Computed values

Calculations on orthorhombic SnSi3O8 (Immm) (-2.25% uniaxial strain along [100]) with LAK yield a calculated band gap of 4.99 eV. With GAM, we obtain for tetragonal HfTaO4 (P4/nmm) (at 15 GPa) a calculated band gap of 0.00 eV. Calculations on orthorhombic Al5P2As3 (Imm2) with HSE06 yield a calculated band gap of 2.02 eV. With HSE06+D3, we obtain for In4Te2SeS (R3m) (+1.5% biaxial strain in the (0001) plane) a calculated band gap of 0.76 eV. With HSE06, we obtain for tetragonal UAu2Ge2 (I4/mmm) (remark: not the ground state) a calculated band gap of 0.00 eV. Calculations on Zr2Ni4GaSb (P-3m1) (+1% uniaxial strain along [1-100]) with HSE06 yield a calculated band gap of 0.00 eV. With HSE06, we obtain for AsVO4 (I41/a) a calculated band gap of 2.16 eV. With GFN1-xTB (tight binding), we obtain for trigonal NbW2MoS8 (P3m1) (+1.2% uniaxial strain along [1-100]) (remark: doubtful: it relaxed to a cell whose proportions differ from the given one's by over 8%) a calculated band gap of 0.00 eV. Calculations on rhombohedral Cs5AuAsP (R3m) with r²SCAN yield a calculated band gap of 1.03 eV. Calculations on Ga2Al5Sb7 (R3m) with r²SCAN yield a calculated band gap of 0.93 eV. Calculations on tetragonal HfAgZn6 (P4/mmm) with r²SCAN yield a calculated band gap of 0.00 eV. With PBEsol, we obtain for rhombohedral Au6Al (R-3) (at 15 GPa) a calculated band gap of 0.00 eV.